Q: What does HSE06-D3//r2SCAN+rVV10 give for O3 on the fully Si–H terminated 4H-SiC(0001) surface (1.02 intact molecules per nm²) (remark: not checked against measurements; at best metastable, as a reacted form is lower in r2SCAN+rVV10)?
A: The adsorption energy, negative when adsorption is favourable is -0.14 eV.

Task: estimate the r2SCAN+rVV10 result for PhSH adsorbed on Mo(110), with half a layer of O in threefold hollows (2×1) (0.89 intact molecules per nm²) (remark: not checked against measurements).
Answer: adsorption energy, negative when adsorption is favourable -1.39 eV

Q: What does RPBE//rev-vdW-DF2 give for cyclo[CH(SiH3)CHCHCHCH] adsorbed on Si-terminated C49-TiSi2(021) (axes a < c < b) (remark: the same calculation in rev-vdW-DF2 missed its lab check)?
A: The surface binding energy of the adsorbate, Eb (negative if bound) is -0.12 eV and the E_form (ref. SiH4(g), CH4(g), H2(g)) is 6.55 eV.

Task: estimate the RPBE//rev-vdW-DF2 result for Cu(Me-amd) adsorbed on Al-terminated θ-CuAl2(001) (Me-amd: N,N'-dimethylacetamidinate) (remark: the same calculation in rev-vdW-DF2 missed its lab check; some starts fell apart, so it may be short-lived).
Answer: surface binding energy of the adsorbate, Eb (negative if bound) -3.41 eV and formation energy ΔEf with respect to solid copper and gaseous CH4, NH3 and H2 4.56 eV

Task: estimate the r2SCAN+rVV10//rev-vdW-DF2 result for cyclo[C(CH2CH3)CH2CH2CHCHCH] adsorbed on Ru(10-15) (remark: the same calculation in rev-vdW-DF2 missed its lab check).
Answer: surface binding energy of the adsorbate, Eb (negative if bound) -3.62 eV and formation energy relative to CH4(g) and H2(g) 5.02 eV

Q: What does ωB97M-V//r2SCAN+rVV10 give for SiBr4 on fluorinated α-Al2O3(0001) with 15.3 bridging F/nm² (0.73 intact molecules per nm²) (remark: not checked against measurements)?
A: The adsorption energy, negative when adsorption is favourable is -0.41 eV.

Task: estimate the r2SCAN+rVV10 result for SiMe3Cl adsorbed on bare α-MoO3(010) (0.77 intact molecules per nm²) (remark: not checked against measurements; at best metastable, as a reacted form is lower in r2SCAN+rVV10).
Answer: adsorption energy, negative when adsorption is favourable -0.35 eV

Q: What does rev-vdW-DF2 give for MoF4 adsorbed on Si-terminated Mo5Si3(110) (remark: this method missed its lab check)?
A: The surface binding energy of the adsorbate, Eb (negative if bound) is -2.60 eV and the energy of formation from Mo(s), HF(g) and H2(g) is -2.23 eV.

Task: estimate the ωB97M-V//r2SCAN+rVV10 result for adsorbed NF3 on a hydroxylated wurtzite ZnO(10-10) slab with 3.0 terminal OH, 3.0 bridging OH and 3.0 H2O per square nanometre (0.75 intact molecules per nm²) (remark: not checked against measurements; at best metastable, as a reacted form is lower in r2SCAN+rVV10).
Answer: adsorption energy, negative when adsorption is favourable -0.25 eV

Q: What does RPBE-D3//r2SCAN+rVV10 give for EtSH adsorbed on bare amorphous InGaZnO4 (0.86 intact molecules per nm²) (remark: not checked against measurements; one small patch, and a learned potential made the glass; at best metastable, as a reacted form is lower in r2SCAN+rVV10)?
A: The adsorption energy, negative when adsorption is favourable is -1.02 eV.

Task: estimate the rev-vdW-DF2//r2SCAN+rVV10 result for benzaldehyde adsorbed on α-cristobalite SiO2(101) with 4.9 single silanols per nm² (0.61 intact molecules per nm²) (remark: the same calculation in r2SCAN+rVV10 missed its lab check).
Answer: adsorption energy, negative when adsorption is favourable -0.81 eV

Q: What does rev-vdW-DF2//r2SCAN+rVV10 give for Cl2 adsorbed at the bare (-111) face of monoclinic HfO2 (0.76 intact molecules per nm²) (remark: not checked against measurements; at best metastable, as a reacted form is lower in r2SCAN+rVV10)?
A: The adsorption energy, negative when adsorption is favourable is -0.66 eV.

Task: estimate the rev-vdW-DF2 result for NH3(ads) on Rh(111) with an initial acetylacetonate coverage of 1.9 per nm² (1.57 nm² cell, acac: acetylacetonate) (remark: this method missed its lab check on clean surfaces).
Answer: surface binding energy of the adsorbate, Eb (negative if bound) -1.27 eV

Task: estimate the rev-vdW-DF2//r2SCAN+rVV10 result for RuCp2 adsorbed on chlorinated rutile TiO2(110), with 2.6 terminal Cl and 2.6 bridging Cl per nm² (0.87 intact molecules per nm²) (remark: not checked against measurements; the gap nearly closes, so it's sensitive to the cell and method; depends on the slab's thickness).
Answer: adsorption energy, negative when adsorption is favourable -0.79 eV

Task: estimate the optB88-vdW//rev-vdW-DF2 result for HF adsorbate on CoSi2(111), Si-terminated (remark: the same calculation in rev-vdW-DF2 missed its lab check).
Answer: surface binding energy of the adsorbate, Eb (negative if bound) -0.25 eV

Task: estimate the rev-vdW-DF2 result for 1,2,4-triazole adsorbed on TiN(111), with a full layer of NH in the places of the next N (1.08 intact molecules per nm²) (remark: not checked against measurements; an idealized termination).
Answer: adsorption energy, negative when adsorption is favourable -0.47 eV